First-principles data

Pd₄S [P4̄2₁c, tetragonal] by r2SCAN -> Pd c-axis RMS displacement at 298 K 0.092 angstrom, rms vibrational amplitude of palladium in a direction perpendicular to c at 298 K 0.089 angstrom, S c-axis RMS displacement at 298 K 0.094 angstrom, rms vibrational amplitude of sulfur in a direction perpendicular to c at 298 K 0.084 angstrom
ZnInGaO₄ [R3m, rhombohedral], at 300 K by r2SCAN -> median phonon MFP for thermal transport 130 nm, v_median of heat-carrying phonons 3.1 km s⁻¹, median phonon lifetime (heat-carrying modes) 40 ps